First-principles data

Task: estimate the rev-vdW-DF2 result for I atom transfer from adsorbed WI3 to the Si-terminated (112) surface of tetragonal WSi2, leaving WI2*.
Answer: stretched W-I bond length in the TS geometry (bond breaking) 3.46 Å, abs(ν_imag) at the TS, rigid slab 27 cm-1, net atomic Bader charges summed over the adsorbate in the transition state -0.85 e and zero-point vibrational energy correction to the forward reaction barrier 0.00 eV

Task: estimate the rev-vdW-DF2 result for WI3(a) → WI2(a) + I(a) on the W(110) facet.
Answer: stretched W-I bond length in the TS geometry (bond breaking) 3.67 Å, abs(ν_imag) at the TS, rigid slab 37 cm-1, net atomic Bader charges summed over the adsorbate in the transition state -0.87 e and zero-point vibrational energy correction to the forward reaction barrier 0.00 eV